Simulation summary

Formula, System, Functional, Length of its Cl-Ge bond to the surface (before the kick) [Å], Bader charge of the kicked Cl (before the kick) [e]
"initially bare Ge(100), with buckled dimers (p(2×2)), then modified (added HCl: 0.8 per nm²)", "recoil ejection of Cl from the surface, kick along the outward normal to the Cl atom, which has 1 Cl-Ge bond to the surface and is outermost, 1.28 nm² cell at 0 K", r²SCAN, 2.20, -0.55